Calculated properties

When CsRbSe [P4/nmm] is calculated with r²SCAN+rVV10, the shear modulus is 6 GPa and the Young's modulus is 17 GPa. We ran r²SCAN on Ti3MoAl2 [P-3m1] and found that its shear modulus is 76 GPa and its Young's modulus is 193 GPa.